Q: What does GW (G₀W₀@PBE) give for SnSi3 [P-4m2]?
A: The computed electronic band gap is 0.69 eV.

Task: estimate the rigid-ion Morse (force field) result for SnSi2O6 [C222] (+1% uniaxial strain along [010]).
Answer: volume 16.9 A^3/atom